DFT results

1. In2Te5(II) in C2/c, sheet, 1 layer: HSE06+D3(BJ) ionisation energy 5.55 eV
2. Al2PAs in P-4m2, neutral As vacancy, 32-atom cell: DFT (LDA) (remark: doubtful: the moment doesn't fit the electron count, so bands are partly filled on this k-mesh) net spin magnetisation per cell 0.850 Bohr magnetons, largest on-site spin moment 0.031 Bohr magnetons
3. TaNbPd(1 0 0) slab in P4/nmm, slab thickness = 6.5 Å: DFT-r2SCAN work function 3.86 eV
4. sphalerite zinc telluride(1 1 0) slab, slab thickness = 17.1 Å: DFT-PBEsol EA 3.55 eV; vs measured: ZnTe (cubic, F-43m): electron affinity 3.53 eV (298 K)